LDA gives In2NP (space group P3m1) a formation enthalpy of -0.04 eV atom⁻¹. vdW-DF3-opt1 predicts that tetragonal Al1 Mg1 Pt2 (space group I4/mmm, tetragonal) has a formation enthalpy of -0.94 eV atom⁻¹. SCAN predicts that MgAuAgIn (space group F-43m) has a formation enthalpy of -0.39 eV atom⁻¹. PBEsol gives cubic strontium hexafluorogermanate (space group Fm-3m, cubic) a formation enthalpy of -3.09 eV atom⁻¹. MACE-MPA-0 (machine-learned potential) predicts that Ca4Al6O13 (space group I-43m) has a formation enthalpy of -3.20 eV atom⁻¹. LDA gives monoclinic Ag6 Ga1 (space group C2/m, monoclinic) (remark: doubtful: it includes the strain energy of another functional's geometry) a formation enthalpy of 0.00 eV atom⁻¹. r2SCAN+D3(BJ)+SOC gives orthorhombic Hf1 N4 Ti2 Zr1 (space group Pmm2, orthorhombic) a formation enthalpy of -1.88 eV atom⁻¹. r2SCAN gives monoclinic Au2 Mg1 S1 Se3 Si1 (space group Cm, monoclinic) a formation enthalpy of -0.49 eV atom⁻¹.